{"compound": "Ba3Sr3BiSb2Cl3", "space_group": "Cm", "method": "r2SCAN", "hole effective mass (harmonic mean over directions) [m_e]": 0.618, "arithmetic mean of the Voigt and Reuss shear moduli [GPa]": 9.46, "E_VRH [GPa]": 24.74, "mixing enthalpy with respect to R3m BaSrSbCl and R3m BaSrBiCl [meV/atom]": -0.081, "Poisson's ratio νH in the Hill approximation": 0.308, "longitudinal sound velocity vl (polycrystalline) [km s⁻¹]": 2.751}
{"compound": "La2Pt3NiIn2", "space_group": "P3m1", "method": "PET-OMat-S (machine-learned potential)", "K0 [GPa]": 86}
{"compound": "Hf2WIrO8", "space_group": "Cmmm", "method": "r2SCAN", "largest on-site spin moment [μ_B]": 0.545}
{"compound": "Cs2MoOCl5", "space_group": "I4mm", "system": "(100) surface, 10.7 Å film", "method": "HSE06", "net magnetic moment μ [Bohr magnetons per atom]": 0.1}